Ho4TeSe3 (space group #194)
functional: r2SCAN
formation energy per atom: -1.86 eV per atom

Ir2DySi2 (space group #139)
functional: r2SCAN
formation energy per atom: -1.19 eV per atom

rock-salt lanthanum monotelluride (space group #225)
functional: r2SCAN+rVV10
formation energy per atom: -1.84 eV per atom
observed: formation enthalpy -279.2 kJ/mol (298 K, Knudsen effusion mass spectrometry)

Sc9Al3O2 (space group P-3m1)
functional: r2SCAN+rVV10
formation energy per atom: -1.21 eV per atom

InGeTe3 (space group R-3)
functional: optB86b-vdW
formation energy per atom: -0.17 eV per atom

Al28Hf14C35Cl (space group #146), non-spin-polarized
functional: r2SCAN
formation energy per atom: -0.47 eV per atom

Mg2K3F7 (space group #139)
functional: r2SCAN
formation energy per atom: -3.47 eV per atom

chalcopyrite copper indium telluride
functional: r2SCANh
formation energy per atom: -0.43 eV per atom
observed: formation enthalpy -107.1 kJ/mol